Formula  System  Theory  Average O-Sr bond length to the surface before the kick [angstrom]  Average O-Ti bond length to the surface before the kick [angstrom]  Initial Bader charge of the O recoil atom [e]  Average Bader charge on the bonded Sr neighbours prior to recoil [e]  Average Bader charge on the bonded Ti neighbours prior to recoil [e]
bare tetragonal SrTiO3(001), TiO2-ended  recoil ejection of O from the surface, kick along the outward normal to the O atom, which has 2 O-Sr and 2 O-Ti bonds to the surface and is outermost, 1.21 nm² cell at 0 K  r2SCAN  2.68  1.95  -1.21  1.62  2.21